First-principles data

amorphous HfO<sub>2</sub> with 6.7 OH/nm², reaction O-[C3H9Si]* + HfCp2Cl2 → O-Hf(C5H5)2Cl* + [C3H9Si]Cl (HfCp2Cl2 = dichlorobis(cyclopentadienyl)hafnium) at a full inhibitor layer of (dimethylamino)trimethylsilane (bound by SiMe3(NMe2) + H* → SiC3H9* + C2H7N; 2.5 per nm²), 1.19 nm² supercell; r2SCAN+rVV10 (remark: an unconfirmed saddle; one patch of a glass that a learned potential made); interatomic distance between the reacting silicon and chlorine atoms at the transition state: 2.52 Å; interatomic distance between the reacting hafnium and oxygen atoms at the transition state: 2.67 Å; interatomic distance between the reacting silicon and oxygen atoms at the transition state: 1.94 Å; interatomic distance between the reacting hafnium and chlorine atoms at the transition state: 2.53 Å
β-Si3N4(0001) with 6.0 OH and 6.0 NH per nm², reaction O-[C4H12NSi]* + HfCl4 → O-HfCl3* + [C4H12NSi]Cl at a full inhibitor layer of bis(dimethylamino)dimethylsilane (bound by SiMe2(NMe2)2 + H* → SiC4H12N* + C2H7N; 2.0 per nm²), 1.50 nm² cell; r2SCAN+rVV10 (remark: the slab has a lower form); interatomic distance between the reacting silicon and chlorine atoms at the transition state: 2.26 Å; interatomic distance between the reacting hafnium and oxygen atoms at the transition state: 2.18 Å; interatomic distance between the reacting silicon and oxygen atoms at the transition state: 2.18 Å; interatomic distance between the reacting hafnium and chlorine atoms at the transition state: 2.71 Å
amorphous Al<sub>2</sub>O<sub>3</sub> with 7.2 OH/nm², reaction O-[C4H12NSi]* + WCl5 → O-WCl4* + [C4H12NSi]Cl at a full inhibitor layer of bis(dimethylamino)dimethylsilane (bound by SiMe2(NMe2)2 + H* → SiC4H12N* + C2H7N; 1.8 per nm²), less one molecule per cell,, 1.11 nm² supercell; r2SCAN+rVV10 (remark: an unconfirmed saddle; one patch of a glass that a learned potential made; other bonds change too; the slab has a lower form); interatomic distance between the reacting silicon and chlorine atoms at the transition state: 2.20 Å; interatomic distance between the reacting tungsten and oxygen atoms at the transition state: 1.79 Å; interatomic distance between the reacting silicon and oxygen atoms at the transition state: 2.03 Å; interatomic distance between the reacting tungsten and chlorine atoms at the transition state: 2.62 Å